Computed values

| Formula | System | Functional | Remark | Result |
|---|---|---|---|---|
| an O vacancy with added NH near the interface of amorphous Al2O3 on β-Ga2O3(-201) | 1.1 Å into the amorphous Al2O3 from interface 1 | HISS | one site in one model; a metastable level in HSE06; the passivant doesn't stay bonded at the defect; the same calculation in HSE06 missed its lab check | transition level above valence band of β-Ga2O3 (+1/0) 2.18 eV |
| an O vacancy near the interface of amorphous SiO2 on β-Ga2O3(-201) | 3.7 Å into the β-Ga2O3 from interface 1, at a site bonded to 3 Ga | DFT (r2SCAN) | one site in one model; a nearby site is lower; a lower state of another sort isn't counted; not converged with the cell's size; the same calculation in HSE06 missed its lab check | transition level above valence band of β-Ga2O3 (+2/0) 1.72 eV |